DFT results

PBEsol on r²SCAN geometries gives dissolved K in W (Im-3m) (remark: the same calculation in r2SCAN missed its lab check on differences between solutes) an activation energy for vacancy-mediated diffusion at equilibrium, referenced to the most stable site of 4.63 eV.